r²SCAN+rVV10 gives H2S adsorbed on fluorinated bixbyite Y2O3(111) with 3.1 bridging F per nm² (associative (non-dissociative) adsorption at 0.52 nm⁻²) (remark: at best metastable, as a reacted form is lower in r2SCAN+rVV10) a shortest S-Y bond length between adsorbate and surface of 3.02 Å, a minimum H-bond length, adsorbate S-H···F (H···acceptor distance) of 1.97 Å and a maximum change in S–H bond length upon adsorption of 0.021 Å.